B2GP-PLYP-D3(BJ)//ωB97X-D3(BJ) run on gas-phase dissociative ionization e⁻ + RhCp(C2Me2)(CO) → RhCp(CO) + MeC≡CMe⁺ + 2 e⁻, C2Me2: 2-butyne (remark: not checked against measurements; a ground state's spin is unsure) finished: thermochemical threshold energy at 0 K = 11.43 eV
DFT-LDA run on 5-layer stack of MoS2 in AbA CaC BcB CbC BaB stacking, stacking listed bottom to top, anions in uppercase (remark: not checked against measurements) finished: computed band gap = 0.8 eV
r2SCAN meta-GGA run on a-In–Ga–Zn–O with cation ratio In:Ga:Zn = 1:3:2, Ga atom (bonded to 4 O; 2.91 Å from the defect) at interstitial H (charge +1; as a hydroxyl; nearest metals Ga at 2.5 Å, In at 2.6 Å, Zn at 2.7 Å, Ga at 2.9 Å and Ga at 3.3 Å) (remark: such values missed their lab check; a learned potential made the glass) finished: quadrupole coupling C_Q of ⁷¹Ga = 10.7 MHz, field-gradient asymmetry η = 0.67
RPBE//rev-vdW-DF2 run on elementary step COH* → OH* + C* on NbSi2(10-12) with Si termination (remark: not checked against measurements) finished: reaction energy (each species adsorbed separately) = -1.10 eV